Simulation summary

Q: What does ωB97X-D3(BJ) give for the reactant complex of the gas-phase ligand exchange InF3 + Si(CH3)3(N(CH3)2) → In(N(CH3)2)F2 + SiF(CH3)3 (singlet)?
A: The distance between the Si and F atoms that become bonded in the reaction is 3.52 Å and the silicon-fluorine bond order from Mayer analysis for the bond that the reaction forms is 0.02.

Q: What does ωB97X-D3(BJ) give for the transition state of the gas-phase silylation SiF4 + Si2Cl6 → SiCl3SiF3 + SiCl3F (singlet path)?
A: The bond-forming Si···F distance is 1.80 Å and the Si–F Mayer bond order (forming bond) is 0.60.